Computed values

crystal; symmetry; system; functional; result
TaV4; -; (110)-oriented film, t_film ≈ 8 Å, surface ∥ parent {321}_cubic, outermost V → Ti; PBE; density of states within about 0.2 eV of the Fermi energy 1.488 states/eV per atom
WC-type niobium nitride; -; (11-20) slab, film 10.3 angstroms in thickness; r2SCAN+SOC; density of states within about 0.2 eV of the Fermi energy 0.443 states/eV per atom
TiAgAl2; P4/mmm, no. 123; -; r2SCAN+D3(BJ)-ATM; "density of states within about 0.2 eV of the Fermi energy 0.483 states/eV per atom; Fermi velocity averaged over the Fermi surface 4.491 10⁵ m/s; modulus of rigidity (Hill average) 56.37 GPa; Young's modulus (Voigt–Reuss–Hill average) 146.3 GPa; c11 212.6 GPa; c12 50.35 GPa"
EuMg2Bi2; P-3m1; -; PBEsol; "density of states within about 0.2 eV of the Fermi energy 0.853 states/eV per atom; spin polarisation of the electronic states near the Fermi level 98.27 %; maximum atom-resolved spin moment 6.635 μ_B"
PdPtTe2; C2/m, no. 12; (0 0 1) slab, film 20.3 angstroms in thickness; PBEsol; density of states within about 0.2 eV of the Fermi energy 0.548 states/eV per atom
HfVGe; I4/mmm, no. 139; (0 0 1) slab, film 21.6 angstroms in thickness; LDA; density of states within about 0.2 eV of the Fermi energy 0.652 states/eV per atom
VRuO4; Cmmm, no. 65; (0 1 0) slab, film 13.3 angstroms in thickness; PBE; density of states within about 0.2 eV of the Fermi energy 0.703 states/eV per atom
dinickel silicide; Fm-3m, no. 225; -; PBE; "density of states within about 0.2 eV of the Fermi energy 0.709 states/eV per atom; Fermi velocity averaged over the Fermi surface 4.295 10⁵ m/s"